First-principles data

the reaction HfCp2Cl* → HfCpCl* + (Cp)* on Hf/N-terminated HfN(100) by rev-vdW-DF2 (remark: this method puts whole depositions too far uphill) -> reaction energy E$_{rxn}$, non-interacting separate adsorbates -0.41 eV
Co(CO)$_3$(NO)(ads) → Co(CO)$_2$(NO)(ads) + CO(ads) on the Si-terminated (111) surface of CoSi$_2$ at a CH$_3$ precoverage of 5.4 nm⁻², surface cell area 1.12 nm² by harmonic transition-state theory on optB88-vdW//rev-vdW-DF2 (remark: the same calculation in rev-vdW-DF2 missed its lab check on clean surfaces' barriers; the surface itself rearranges; any barrier to entering the layer is left out; may be too fast, as any rise to the separated fragments isn't counted) -> decadic logarithm of the reactive sticking coefficient at 300 °C in the absence of blocking by the layer -2.2
reaction RuH$_2$(PF$_3$)$_4$* + H* → RuH(PF$_3$)$_4$* + H$_2$* on Al-terminated RuAl(100) precovered with 13.6 H per nm², surface cell area 1.61 nm² by harmonic transition-state theory on RPBE//rev-vdW-DF2 (remark: an adsorbed state may be short-lived; it may split as it lands; may be too fast, as any rise to the separated fragments isn't counted) -> log10 of the forward rate constant in s⁻¹ at 200 °C, per site at unit coverages 9.2, log10 of the forward rate constant in s⁻¹ at 300 °C, per site at unit coverages 9.8, log10 of the forward rate constant in s⁻¹ at 400 °C, per site at unit coverages 10.3
SiO2 on Si(001), O atom (bonded to 2 Si at 1.62 to 1.65 Å with an angle of 129°; 1.5 Å from the defect's centre; 1.9 Å into the amorphous SiO2 from the interface) at a regular Si-Si bond with added 2 H (charge 0; 1.2 Å into the amorphous SiO2 from the interface) in a stack by PBEsol ΔSCF on HSE06 geometries (remark: atoms' shifts narrowly missed their lab check; one small model of the interface) -> O 1s chemical shift relative to the same atom in the absence of the defect 0.01 eV, initial-state part of the defect-induced O 1s BE shift (same atom, with vs. without the defect) -0.12 eV, core-hole screening contribution to the O 1s shift with respect to the same atom in the absence of the defect 0.13 eV